First-principles data

PBEsol predicts that the band of the Si-O stretch of OH bonded to Si (the higher in wavenumber of 2 such; one mode per cell) at the reacting site after the step O-SiMe3* + SiH2(NEt2)2 → O-SiH2(NEt2)* + SiMe3(NEt2) (earlier: SiMe3(NMe2) binds at O-H and loses NMe2 as HNMe2) on alpha-cristobalite SiO2 (101) surface carrying 4.9 × 10¹⁴ single silanols/cm² (1.6 nm² supercell) (remark: the product may have lower forms) has a bond length averaged over the stretching bonds of 1.621 angstrom.